According to LDA on rescaled PBEsol geometries, the step along [001] on the (110) surface of Rh [Fm-3m] (unreconstructed, one layer high) (remark: the same calculation in r2SCAN+rVV10 missed its lab check; not converged with the slab's thickness or the k-mesh) has an E$_{step}$ per unit length (extrapolated to L → ∞ from terrace widths L = 4.0–14.7 Å) of 79.2 meV/Å. According to DFT (PBEsol), the band of the bend of OH bonded to two Zn (one mode per cell) at the reacting site before the step O-H* + SiH3(NiPr2) → O-SiH3* + HNiPr2 on amorphous InGaZnO4 with 6.9 OH per nm² (1.2 nm² cell) (remark: such values missed their lab check in r2SCAN+rVV10; one small patch, and a learned potential made the glass) has a harmonic vibrational wavenumber ν̃ of 767 cm-1. According to PBEsol on HSE06 geometries, a pair made of a Ba substitutional on Hf and a S substitutional on O in baddeleyite-type hafnium dioxide (charge -1, spin 1/2, on the O site with 3 Hf at a mean 2.08 Å, about C1 symmetry, nucleus: Hf with 6 O at 2.00 to 2.22 Å and 1 S at 2.51 Å, 2.51 Å from the atom with the most spin) (remark: this charge is never the stable one) has a Voronoi atomic spin population ρ of 0.008 electrons. According to optB88-vdW//rev-vdW-DF2, the reaction Hf(cyclo[CCHCHCHCH])(NH)Cl* → Hf(cyclo[CCHCHCHCH])(NH)* + Cl* on Hf/N-terminated HfN(100) (remark: this method puts whole depositions too far uphill) has a ΔE$_{rxn}$ (species adsorbed separately) of 0.52 eV. At the r2SCAN+rVV10 level, the band of the Si-O stretch of OH bonded to Si (mixed with the bend of OH bonded to Si; motion of the slab's own bonds; the higher in wavenumber of 2 such; one mode per cell) at the reacting site before the step O-H* + Hf(NEtMe)4 → O-Hf(NEtMe)3* + HNEtMe on amorphous SiO2 with 4.1 OH per nm² (1.5 nm² cell) (remark: such values missed their lab check in r2SCAN+rVV10; one small patch, and a learned potential made the glass) shows a harmonic vibrational wavenumber ν̃ of 1063 cm-1. According to harmonic transition-state theory on optB88-vdW//rev-vdW-DF2, the reaction H2O2* → 2 OH* on Ir(111) precovered with 1.9 (EtCp) per nm² (1.61 nm² cell) (remark: the same calculation in rev-vdW-DF2 missed its lab check on clean surfaces' barriers) has a log10 k$_{f}$(200 °C) in s⁻¹ of 12.8, a log10 k$_{f}$(300 °C) in s⁻¹ of 12.8, a log10 k$_{f}$(400 °C) in s⁻¹ of 12.9 and a log10 of the reverse rate coefficient in s⁻¹ per surface site at 300 °C, for unit coverages of the reacting species of -9.4. According to r2SCAN on r2SCAN+rVV10 geometries, a surface Ti atom (bonded to H and 8 Si, and to Si of the adsorbate; level with the adsorbate-free surface's top heavy atom; one of 2 alike) beside reacted SiH3Cl (split into SiH3 (on Si and Ti) and Cl (on Ti)) on bare C54-TiSi2(001) (coverage 0.64 per nm²) (remark: the thin slab distorts; the surface is metastable, as it has a lower form; other products may be lower) has a net Bader charge of the titanium atom in the ground state of 1.30 e and an atoms-in-molecules (AIM) charge on Ti with the core vacancy present and its charge counted of 0.89 e. At the r2SCAN meta-GGA level, an H atom (neighbours Ga at 1.58 Å (which has 3 O), Zn at 2.10 Å (4 O); nearest O at 2.49 and 2.60 Å) at interstitial H (charge -1; as H on metal; nearest metals Ga at 1.6 Å, Zn at 2.1 Å, Zn at 2.8 Å, Ga at 2.9 Å and Zn at 3.5 Å) in a-Ga-Zn-O (cation ratio Ga:Zn = 2:1) (remark: such values missed their lab check, which had only other elements; a learned potential made the glass; usually not the lowest form at this charge; includes a lasting rearrangement of the glass) shows a ²H quadrupole coupling constant C_Q of 0.069 MHz and a η (EFG) of 0.15. According to optB88-vdW//rev-vdW-DF2, CH$_{3}$ on (CH$_{3}$)$_{3}$CN-precovered (2.4 nm⁻²) Si-terminated tetragonal MoSi$_{2}$(112) (surface cell area 1.65 nm²) (remark: the same calculation in rev-vdW-DF2 missed its lab check on clean surfaces; the clean surface's cell may differ in width) has an adsorption energy penalty vs. the clean surface (positive = weaker binding) of 0.31 eV. According to LAK on r2SCAN geometries, an In atom (bonded to 5 O; 3.56 Å from the defect) at interstitial H (charge +1; as a hydroxyl; nearest metals In at 2.4 Å, In at 2.6 Å, In at 2.6 Å, In at 2.8 Å and In at 2.9 Å) in a-In-Ga-O (cation ratio In:Ga = 3:1) (remark: such values missed their lab check, which had only other elements; a learned potential made the glass) has a ¹¹⁵In nuclear quadrupole coupling constant (C_Q) of -254 MHz. According to r2SCAN ΔSCF, amorphous In-Ga oxide (In:Ga = 1:1) (defect-free) (remark: such values missed their lab check; a learned potential made the glass) has a change in the mean O 1s − In 3d binding-energy difference relative to crystalline In$_{2}$O$_{3}$, highest of 8 quenched samples of 0.18 eV and a spread (1 SD) of the change in the mean O 1s − In 3d core-level binding energy separation among 8 quenched structures of 0.06 eV. According to ωB97X-D3(BJ), the gas-phase ligand exchange Al(C2H5)2Cl + Zn(C2H5)2 → Al(C2H5)3 + Zn(C2H5)Cl has a Δ‡S at 298 K and 1 bar (singlet PES, referenced to separated reactants) of -180.7 J/(mol K) and a vibrational zero-point component of Δ‡H on the singlet PES referenced to the separated reactants of 3.5 kJ mol⁻¹. According to r2SCAN on HSE06 geometries, a pair made of a Sc substitutional on Hf and a missing O atom in hafnium zirconate [Pc, #7] (polar orthorhombic phase, Hf and Zr in alternate (001) planes, charge 0, spin 1/2, on the O site with 2 Hf and 1 Zr at a mean 2.11 Å, about C1 symmetry, nucleus: Hf with 6 O at 2.02 to 2.22 Å, 3.61 Å from the atom with the most spin) has a Voronoi atomic spin population ρ of 0.152 electrons. At the rev-vdW-DF2 level, adsorbed SiH$_{3}$SiHSiH$_{3}$ on Si-terminated Mo$_{3}$Si(110) carrying 8.9 pre-adsorbed Cl per nm² (surface cell area 1.35 nm²) (remark: this method missed its lab check on clean surfaces; the layer rearranges into a higher form than its reference, and a lower one may exist) shows a reaction energy of formation from gaseous SiH$_{4}$ and gaseous H$_{2}$ of 0.36 eV. According to PBEsol on HSE06 geometries, a Br substitutional on O in bixbyite indium sesquioxide (charge +2, spin 1/2, about C1 symmetry, nucleus: In with 6 O at 2.11 to 2.27 Å, 2.27 Å from the atom with the most spin) has a ¹¹⁵In nuclear quadrupole coupling constant of 136 MHz and a Voronoi atomic spin population ρ of -0.004 electrons. According to r2SCAN+rVV10, a Zr atom (bonded to 4 N, and to 2 Ru of the surface) of intact adsorbed Zr(NEtMe)4 on Ru(0001) (clean surface) (adsorbed at an areal density of 0.63/nm²) has a shortest Zr–N bond length of 2.11 Å, a longest Zr–N bond length of 2.20 Å, a d$_{min}$(Zr_ads–Ru_surf) of 2.83 Å, a max. Zr-Ru bond length (adsorbate-substrate) of 2.91 Å and a height above the topmost non-hydrogen atom of the adsorbate-free surface of 2.5 Å.